Simulation summary

| Formula | Space group | System | Theory | Remark | Largest atomic moment, m_max [μB] | Lowest signed atom-resolved magnetic moment (positive along the largest moment) [μB] | net total of the atom-resolved magnetic moments (13-atom cell) [μB] |
|---|---|---|---|---|---|---|---|
| cobalt monosilicide | P213, no. 198 | suspended (100)-oriented film, 0.66 nm in thickness,, 12 atomic layers thick, Co/Si termination on both sides, each cut 0.87 Å above the adjacent Co/Si layer, ordered H adsorption on the top side at a coverage of 5.2 atoms/nm² | r²SCAN | magnetic here, unlike the bulk, perhaps spuriously | 1.12 | -0.04 | 3.58 |